Calculated properties

1. a free-standing (-111) film of 6 cation layers cut from monoclinic (P21/c) HfO2, bare, doped with 2 Gd for Hf and 1 O vacancy per 44 Å² cell, dopants in the outermost cation layer: r²SCAN on r²SCAN+rVV10 geometries (remark: the same calculation in r2SCAN+rVV10 missed its lab check) segregation energy E$_{seg}$ relative to the centre of the film (negative if favourable) -1.256 eV per Gd
2. a free-standing (101) film of 6 cation layers cut from tetragonal (P42/nmc) ZrO2, indexed on a 3.6 × 3.6 × 5.2 Å cell, bare, doped with 2 Gd for Zr and 1 O vacancy per 45 Å² cell, dopants in the outermost cation layer: r²SCAN+rVV10 (remark: this method missed its lab check; the doped film is only metastable with the dopants in the middle) segregation energy E$_{seg}$ relative to the centre of the film (negative if favourable) -0.582 eV per Gd